DFT results

formula, space group, functional, elastic constant (C11) [GPa], elastic constant (C12) [GPa], elastic constant (C13) [GPa], elastic constant (C22) [GPa], elastic constant (C23) [GPa], elastic constant (C33) [GPa]
C₆H₁₂F₆O₈S₄Sr, No. 15, r2SCAN+rVV10, 21.9, 7.2, 12.3, 29.6, 7.1, 34.7